Computed values

hexagonal Zr2W3N6 (space group P63/mcm); r2SCAN+rVV10; mass per unit volume 11.02 g/cm3; cohesive energy per atom 7.07 eV per atom; Fermi-level density of states 0.236 per eV per atom
orthorhombic SrMo2O5 (space group Cccm); r²SCAN; mass per unit volume 6.39 g/cm3; decomposition energy (negative if stable) 91 meV atom⁻¹; cohesive energy per atom 5.82 eV per atom; Fermi-level density of states 0.25 per eV per atom